Simulation summary

antifluorite Na2S (Fm-3m), interstitial S by HSE06 hybrid DFT → double donor level (2+/+) above Ev 0.37 eV, double donor level (2+/+) below Ec 3.16 eV, donor level (+/0) above Ev 0.43 eV, donor level (+/0) below Ec 3.10 eV, transition level (0/2-) above Ev 2.86 eV, transition level (0/2-) below Ec 0.67 eV
Sc5SiSe4 (I4/m), (110) surface, ending in Se over Sc and Se by r2SCAN meta-GGA → outward displacement of the outermost Se atoms relative to the slab centre 0.11 Å
platinum indium phosphide Pt5InP (P4/mmm), (100)-oriented surface, outermost layer a half-occupied layer of Pt2In, subsurface Pt3P by r2SCAN meta-GGA → outward displacement of the outermost Pt atoms relative to the slab centre -0.26 Å, outward displacement of the outermost In atoms relative to the slab centre -0.12 Å
β-lithium orthophosphate, native lithium interstitial, in the growth limit that most favours this defect by r²SCAN with HSE06 band edges (remark: further charges may be stable) → defect formation energy with EF halfway between the VBM and CBM 0.58 eV